We ran r²SCAN on CdLa2O2 (space group I4/mmm) and found that its volume is 22.9 Å³ per atom.
We ran PET-OMAD-S (machine-learned potential) on tetragonal copper cadmium germanium selenide and found that its volume is 22.6 Å³ per atom.